Simulation summary

The band of the Ge-O stretch of O bonded to Ge and Hf (mixed with the Hf-O stretch of O bonded to Ge and Hf; the higher in wavenumber of 2 such; one mode per cell) at the reacting site after the step O-H* + Hf(NMe2)4 → O-Hf(NMe2)3* + HNMe2 on (OH + H)/Ge(100)-(2×1) with one pair on every dimer and all pairs oriented alike along the row (cell covering 1.3 square nanometres) was studied in rev-vdW-DF2 (remark: the product may have lower forms), where its harmonic vibrational wavenumber ν̃ equals 834 cm⁻¹.

Within PBEsol at r²SCAN's lattice, the (Al$_{\mathrm{Y}}$ + H$_{\mathrm{i}}$) complex in cubic Y$_{2}$O$_{3}$ in No. 206 (charge +1, C1 symmetry, local vibrational mode: the highest of 6, mainly a stretch of O-H) (remark: the structure may be metastable in r2SCAN; rough, as the stretch pulls hard on its neighbours) is found to have an ω$_{harm}$ of 3049 cm⁻¹.

Within PBEsol at r²SCAN's lattice, the (N$_{\mathrm{O}}$ + Ta$_{\mathrm{Hf}}$) complex in ordered Hf$_{0.5}$Zr$_{0.5}$O$_{2}$ in No. 7 (polar orthorhombic phase, Hf and Zr in alternate (001) planes, charge 0, at a 4-fold site of O, C1 symmetry, local vibrational mode: the only one) (remark: its lab check passed, but had no case like this; may lie within the host's longitudinal optical band) is found to have an ω$_{harm}$ of 774 cm⁻¹.

Within r2SCAN, the (In$_{\mathrm{Hf}}$ + S$_{\mathrm{O}}$) complex in m-HfO$_{2}$ (charge +3, at a 4-fold site of O, C1 symmetry, local vibrational mode: the 2nd highest of 2, mainly a stretch of O-S) (remark: its lab check passed, but had no case like this; may lie within the host's longitudinal optical band) is found to have an ω$_{harm}$ of 830 cm⁻¹.

Within PBEsol, the band of the Si-O stretch of OH bonded to Si (mixed with the bend of OH bonded to Si; the higher in wavenumber of 2 such; one mode per cell) at the reacting site after the step O-H* + SiMe3Cl → O-SiMe3* + HCl on amorphous SiO2 with 4.1 OH per nm² (1.5 nm² cell) (remark: such values missed their lab check in r2SCAN+rVV10; one small patch, and a learned potential made the glass; the product may have lower forms) is found to have a harmonic vibrational wavenumber ν̃ of 984 cm⁻¹.

Within r2SCAN, the (P$_{\mathrm{In}}$ + Si$_{\mathrm{In}}$) complex in ZB InP (charge +1, Cs symmetry, local vibrational mode: the 7th highest of 10 found about its light atoms, in a phonon gap) (remark: its lab check passed, but had no case like this; the defect has a further local mode, which wasn't calculated; further local modes may be missing) is found to have an ω$_{harm}$ of 215 cm⁻¹ and a harmonic LVM frequency ω with ³⁰Si instead of ²⁸Si as the defect Si atom of 214 cm⁻¹.

Within rev-vdW-DF2, the band of the Si-H stretch of SiH bonded to four Si (one mode per cell) at the reacting site after the step PH3(g) → PH2* + H* (at an adatom and the nearest rest atom (bare Si and bare Si)) on clean Si(111)-2×2 with adatoms (cell covering 1.5 square nanometres) (remark: the product may have lower forms) is found to have a harmonic vibrational wavenumber ν̃ of 2049 cm⁻¹.

Al on Si's site next to interstitial C in 4H-SiC in P63mc (4H polytype, charge -1, Cs symmetry, local vibrational mode: the highest of 2, mainly a stretch of C-C) was studied in PBEsol at r²SCAN's lattice, where its ω$_{harm}$ equals 1527 cm⁻¹.

A gain peak (mostly the bend of NH bonded to two Si) in the infrared difference spectrum (after less before, reacting groups only, field normal to the surface, 20 cm-1 line width) of the step N-H* + SiMe2(NMe2)2 → N-SiMe2(NMe2)* + HNMe2 on (0001) surface of β-Si$_{3}$N$_{4}$ bearing 6.0 NH$_{2}$ and 6.0 NH per square nanometer (cell covering 1.5 square nanometres) was studied in r²SCAN+rVV10 (remark: such values missed their lab check in r2SCAN+rVV10; the product may have lower forms), where its harmonic vibrational wavenumber ν̃ equals 1258 cm⁻¹.

Within PBEsol at r²SCAN's lattice, the (C$_{\mathrm{O}}$ + Mg$_{\mathrm{Zr}}$) complex in monoclinic ZrO$_{2}$ in No. 14 (charge +4, at a 3-fold site of O, C1 symmetry, local vibrational mode: the 2nd highest of 3) (remark: its lab check passed, but had no case like this) is found to have an ω$_{harm}$ of 1422 cm⁻¹.

The (F$_{\mathrm{S}}$ + H$_{\mathrm{i}}$) complex in 2H-MoS$_{2}$ (2H polytype, at the measured lattice, charge 0, Cs symmetry, local vibrational mode: the 2nd highest of 3) was studied in PBEsol, where its ω$_{harm}$ equals 780 cm⁻¹.

Within PBEsol, the band of the Si-N stretch of N bonded to two C and Si (one mode per cell) at the reacting site after the step O-H* + SiMe2(NMe2)2 → O-SiMe2(NMe2)* + HNMe2 on hydroxylated α-Al$_{2}$O$_{3}$(0001) with a bridging OH density of 15.3 nm⁻² (cell covering 1.4 square nanometres) (remark: such values missed their lab check in r2SCAN+rVV10; the product may have lower forms) is found to have a harmonic vibrational wavenumber ν̃ of 601 cm⁻¹.

Within r2SCAN, Li on Zn's site next to interstitial H in wurtzite ZnO in P63mc (charge 0, C3v symmetry, local vibrational mode: the 4th highest of 5, in a phonon gap) (remark: its lab check passed, but had no case like this) is found to have an ω$_{harm}$ of 330 cm⁻¹, a harmonic frequency with the defect's H replaced by D of 325 cm⁻¹, a harmonic vibrational wavenumber after ⁷Li → ⁶Li substitution of the defect Li atom of 333 cm⁻¹ and a ¹⁸O-labelled mode wavenumber in the harmonic approximation (label replacing one ¹⁶O at 0.97 Å from the H of the defect) of 319 cm⁻¹.

Within HSE06 at r²SCAN's lattice, C$_{\mathrm{i}}$ in β-Ga$_{2}$O$_{3}$ (charge +2, C1 symmetry, local vibrational mode: the 2nd highest of 3, mainly a stretch of O-C) (remark: its lab check passed, but had no case like this) is found to have an ω$_{harm}$ of 1361 cm⁻¹.

Within PBEsol, the band of the wag of OH2 bonded to Al (the higher in wavenumber of 2 such; 2 modes per cell) on AlN(0001), with OH on three in four of the top Al atoms and H2O on the rest (1.0 nm² cell) (remark: the slab has an unscreened polarization field) is found to have a harmonic band position averaged over modes with intensities as weights of 1095 cm⁻¹.